Computed values

Within r2SCAN+D3(BJ), Ta2HfSi3C6 (space group P3m1) is found to have a N(E) within ~0.4 eV of E_F of 0.288 states/eV per atom.

Within HSE, P2 Ru2 Y1 (space group I4/mmm) is found to have a formation enthalpy of -1.3 eV/atom.